Calculated properties

crystal  symmetry  theory  result
trigonal Mg4GeSiO8  P3m1, #156  PBEsol  elastic modulus C13 64.18 GPa; elastic modulus C33 333.0 GPa; elastic modulus C44 70.69 GPa; VRH Poisson's ratio 0.265; polycrystalline longitudinal elastic wave velocity v_l 7.550 km/s; v_t (polycrystal) 4.271 km/s
rhombohedral Ge5SiN8  R-3m, #166  PBEsol  elastic modulus C13 83.19 GPa; elastic modulus C33 562.9 GPa; elastic modulus C44 156.3 GPa; VRH Poisson's ratio 0.205; empirical-model Hv 27.08 GPa; polycrystalline longitudinal elastic wave velocity v_l 8.845 km/s
trigonal Co2CCl2  P-3m1, #164  rVV10  elastic modulus C13 20.28 GPa; elastic modulus C33 62.50 GPa; elastic modulus C44 7.14 GPa; maximum local spin moment 0.791 μB; VRH Poisson's ratio 0.360
trigonal Zn2SeTe  P3m1, #156  PBEsol+D3  elastic modulus C13 36.41 GPa; elastic modulus C33 108.6 GPa; elastic modulus C44 17.72 GPa